Simulation summary

formula	space group	system	theory	VBM depth below vacuum [eV]
tetragonal Ag2CdSiS4 (001)	I-42m, no. 121	-	r²SCAN	5.24
cubic K3MoF6 (potassium hexafluoromolybdate(III))	Fm-3m, no. 225	(100)-oriented surface	r2SCAN+U	3.90
triclinic Ga3AlO6 (010)	P-1, no. 2	-	r²SCAN	7.20
tetragonal NaLaTa2O7 (001)	I-4m2, no. 119	-	r²SCAN	4.50
monoclinic ZrTe4 (001)	P21/m, no. 11	-	r2SCAN+rVV10	4.66
cubic Gd2O3 (gadolinium oxide)	Ia-3, no. 206	(111)-oriented surface	r²SCAN	5.37
zinc-blende calcium selenide (110)	-	-	r2SCAN+rVV10	5.31
rhombohedral Ba4ZrO6 (11-20)	R-3c, no. 167	-	r²SCAN	3.65
monoclinic arsenic telluride (100)	-	-	r2SCAN+rVV10	4.88
olivine-type Ca2GeS4 (121)	-	-	r2SCAN+rVV10	5.60
hexagonal LiBaSb (10-12)	P63/mmc, no. 194	-	r2SCAN+rVV10	3.47
orthorhombic Ag2ZnIn2S5 (011)	C2221, no. 20	-	r²SCAN	6.06